Crystal	Symmetry	Method	Remark	Result
Y4Bi3Te	R-3m	rev-vdW-DF2	-	formation energy per atom -1.1 eV/atom
Sc2MoO6	P42/mnm	DFT-r2SCAN	-	formation energy per atom -3.1 eV/atom
CuMnO3F	C2/m	r2SCAN, with a whole hole	may be 1 to 2 eV off in a magnet with no gap	O K-edge first-peak energy with a full core hole 529.97 eV; position of the first maximum in the first derivative of the full-core-hole O K-edge XAS spectrum 528.3 eV; position of the most intense feature in the oxygen K-edge spectrum calculated with a full 1s hole 530.0 eV
Ag2O3	Fdd2	DFT-r2SCAN	-	modulus of rigidity 39 GPa; elastic modulus (E) 102 GPa